Simulation summary

YSi(111)/Bi2MoO6(110) interface | r²SCAN+rVV10 | shortest distance across 1.70 Å | interface dipole -0.56 eV
ScAl3(100)/TiO2(100) (P4_2/mnm) interface | r²SCAN+rVV10 | shortest distance across 1.85 Å | interface dipole -1.75 eV
AuIn2 on Si(110) | DFT (r2SCAN) | interface energy 0.91 J/m²
Au(111)/β-NaFeO2-type MgSiN2(010) | r²SCAN+rVV10 with HSE06 band edges | electron barrier 3.36 eV
ZrB12 on top of 6H-SiC(0001) | r²SCAN with HSE06 band edges (remark: this method failed its lab check) | electron barrier 0.38 eV | hole barrier 2.53 eV
F-43m InP(110) on Pa-3 MgTe2(110) | r²SCAN+rVV10 | work of separation 0.78 J/m² | shortest distance across 2.52 Å | interface dipole 0.00 eV
largely disordered Au3Zr gate electrode on amorphous Al2O3, with 2 O/nm² at the interface | DFT (r2SCAN) (remark: a learned potential made the glass) | work function of the parted electrode 4.386 eV | unrelaxed work of separation 2.840 J/m²
B6As(0001)/SrN2O6(111) stack | r²SCAN+rVV10 with HSE06 band edges | valence offset (film less substrate) 1.58 eV | conduction offset (film less substrate) -0.81 eV
Co2MnGe(111)/Ge4As2Te7(0001) interface | r²SCAN+rVV10 | shortest distance across 2.54 Å | interface dipole -0.05 eV
P-31m Ta2N(10-10) on F-43m BN(110) | r²SCAN+rVV10 | shortest distance across 1.67 Å | interface dipole -1.10 eV
crystalline Nb gate electrode on amorphous HfO2, with 4.5 O/nm² at the interface | DFT (r2SCAN) (remark: a learned potential made the glass) | work function of the parted electrode 4.776 eV | unrelaxed work of separation 2.637 J/m²
crystalline Ir3Mo on amorphous HfSiO4 with 7 O/nm² between them | DFT (r2SCAN) (remark: a learned potential made the glass; this method failed its lab check) | effective work function 5.810 eV